Simulation summary

## quartz-type germania, (Si(Ge)–Y(Ge)) defect complex, charge 0, spin 1/2, about C1 symmetry, nucleus: Ge with 4 O at 1.73 to 1.80 Å, 1.8 Å from the atom with the most spin
hybrid DFT (HSE06) results
remark: a lower, rearranged state exists; the isotropic part lacks core polarization
⁷³Ge isotropic HF parameter a: 20.2 MHz
uniaxial part (A∥ − A_iso)/2 of the Ge-73 hyperfine tensor: 0.45 MHz

## alpha-germanium, (S(Ge)–v(Ge)) defect complex, at the measured lattice, charge +1, spin 1/2, about Cs symmetry, nucleus: Ge with 4 Ge at 2.44 to 2.48 Å, 5.85 Å from the atom with the most spin, mean of 2 alike
r²SCAN on HSE06 geometries results
remark: probably depends on the cell's size; sensitive to the k-mesh; rough, as it's sensitive to the k-mesh; the isotropic part lacks core polarization
⁷³Ge isotropic HF parameter a: -11.1 MHz
uniaxial part (A∥ − A_iso)/2 of the Ge-73 hyperfine tensor: -2.26 MHz